Calculated properties

At the rev-vdW-DF2//r2SCAN+rVV10 level, the reaction NH3(g) + CH3* → NH2* + CH4(g) (exchange with a surface group; the molecule's H atom bonds to the surface group's C atom, and the rest of the molecule stays on the surface) at a surface Sc atom next to Ga on GaN(0001) with H background coverage around the reaction site (H on three top atoms in four, a neighbouring Ga bears H, 1.05 nm² cell) (remark: not checked against measurements) shows an activation barrier (from the adsorbed state) of 0.35 eV, a transition-state energy (relative to the separated reactants) of -1.47 eV and a reverse barrier (from the adsorbed products) of 0.95 eV.
According to LDA, Pca2₁ ZrO<sub>2</sub> with 9.38% Mg on cation sites, compensated by vacancies on 4.69% of O sites (stress-free, one quasi-random Zr29Mg3O61 cell) (remark: a more distorted form of the stress-free polar phase is lower) has a mean static permittivity (at fixed strain) of 32.4, a static permittivity along the long axis a (at fixed strain) of 21.8, a static permittivity along b (at fixed strain) of 27.1 and a static permittivity along the polar axis c (at fixed strain) of 48.4.
At the rev-vdW-DF2//r2SCAN+rVV10 level, the reaction O-SiMe2(NMe2)* + H2O → O-SiMe2(OH)* + HNMe2 (co-reactant's ligand exchange; following O-H* + SiMe2(NMe2)2 → O-SiMe2(NMe2)* + HNMe2; the grafted Si is bonded to one O of the surface) on amorphous SiO<sub>2</sub> with a surface OH concentration of 4.1 per nm² (1.45 nm² cell) (remark: not checked against measurements; one patch of a glass that a learned potential made) shows an adsorption energy before reaction (negative if bound) of -0.54 eV, a reaction energy (from the separated reactants to the separated products) of -0.38 eV, a reaction energy (from the separated reactants to the adsorbed products, before desorption) of -0.69 eV and a desorption energy of the gaseous product of 0.31 eV.
At the r²SCAN level, an O atom (bonded to 1 In and 2 Ga at 1.84 to 2.14 Å) in a-InGaZnO<sub>4</sub> (low density, 4.75 g/cc) (defect-free, quenched sample 3) (remark: such values missed their lab check; a learned potential made the glass) shows a quadrupole coupling C_Q of ¹⁷O of 4.35 MHz and a field-gradient asymmetry η of 0.22.
According to r²SCAN, interstitial H near the interface of amorphous HfO2 on amorphous Al2O3 (2.3 Å into the amorphous HfO2 from interface 2, bonded to 1 O at charge +1, bonded to 2 Hf at charge -1, Fermi level at the VBM of amorphous HfO2, against H2 molecules) (remark: one site in one model; not checked against measurements) has a formation energy (charge +1) of -2.63 eV.
At the r2SCAN+rVV10 level, a surface Si atom (bonded to 3 N, and to N of the adsorbate; 0.3 Å below the adsorbate-free surface's top heavy atom) beside reacted SiMe3(NMe2) (split into C4H11NSi (on N and Si), H (on N) and CH3 (on Si)) on clean (0001) surface of β-Si<sub>3</sub>N<sub>4</sub> (coverage 0.67 per nm²) (remark: the surface is metastable, as it has a lower form; other products may be lower) shows a shortest bond length Si-N of 1.68 Å, a longest bond length Si-N of 1.74 Å and a bond length Si-N (to the adsorbate) of 1.84 Å.
At the r²SCAN level, an O atom (bonded to 2 In and 1 Zn; 2.99 Å from the defect) at an O vacancy holding one H (charge -1; as H on metal; the missing O was bonded to 2 In and 2 Zn; nearest metals Ga at 1.6 Å, In at 1.6 Å, Zn at 2.1 Å, Ga at 3.2 Å and Zn at 3.4 Å) in amorphous In-Ga-Zn oxide (In:Ga:Zn = 3:1:1) (remark: such values missed their lab check; a learned potential made the glass; it may ionize in a larger cell; metals trap two of the electrons, and in HSE06 such forms are almost never as stable as charge +1; the sign means little, as η is near 1) shows a quadrupole coupling C_Q of ¹⁷O of -3.23 MHz and a field-gradient asymmetry η of 0.97.
At the RPBE level, Br adatom on a bare TiN(100) slab (coverage 0.86 per nm²) (remark: the same calculation in r2SCAN+rVV10 missed its lab check) shows an adsorption energy (negative if bound) of -3.11 eV and an adsorption energy (against half a free Br2 molecule) of -1.99 eV.
According to optB86b-vdW, a parallel bilayer of boron phosphide on MoS2 in AbA Ca stacking (sites lettered from the bottom, anions in capitals, strained to a common lattice) (remark: not checked against measurements) has a valence band maximum relative to the vacuum above of -5.272 eV and a conduction band minimum relative to the vacuum above of -4.334 eV.
According to binary-encounter-Bethe (BEB) theory on Hartree-Fock orbitals with an ωB97M-V threshold, gaseous Sn(NEtMe)3 (name: tris(ethylmethylamido)tin) (remark: not checked against measurements) has a total electron-impact ionization cross section at 8 eV of 0.230 Å², a total electron-impact ionization cross section at 10 eV of 0.890 Å², a total electron-impact ionization cross section at 12 eV of 2.03 Å², a total electron-impact ionization cross section at 15 eV of 4.80 Å², a total electron-impact ionization cross section at 20 eV of 12.1 Å² and a total electron-impact ionization cross section at 30 eV of 23.3 Å².
At the transition-state theory on optB88-vdW//r2SCAN+rVV10 level, the reaction Hf(NMe2)4 → Hf(NMe2)3* + NMe2* (Hf(NMe2)4 = tetrakis(dimethylamido)hafnium) at a full inhibitor layer of hexanethiol (bound by HexSH → C6H13S* + ½ H2; 6.1 per nm²) on bare Cu(111) (1.48 nm² cell, gas at 10 Pa) (remark: not checked against measurements; a surface atom is drawn up, over an unknown barrier; from a constrained structure, not a true saddle; its electronic state is in doubt; the final products' energy is unknown; with estimated vibrations) shows a log10 of the net rate per site in s⁻¹, ignoring competing reactions (150 °C) of -41.1, a log10 of the net rate per site in s⁻¹, ignoring competing reactions (250 °C) of -34.3 and a log10 of the net rate per site in s⁻¹, ignoring competing reactions (350 °C) of -29.6.
At the r2SCAN ΔSCF on r2SCAN+rVV10 geometries level, a Mo atom (in ClMoO2; bonded to 2 O and Cl, and to O of the surface) of the adsorbed product of the step O-H* + MoO2Cl2 → O-MoO2Cl* + HCl on fully OH-functionalized Si(111), one OH per top-layer atom (coverage 0.87 per nm²) (remark: its lab check passed, but had no case like this; an idealized termination; its calibration, in a metal, may not carry over; the product may have lower forms; less sure, as electrons probably drifted into a level that the hole pulls down; functionals disagree widely; less sure for a transition metal in a compound) shows a core-level Mo 3d5/2 binding energy (from the vacuum level of the adsorbate-free surface, calibrated to one measured line) of 236.01 eV.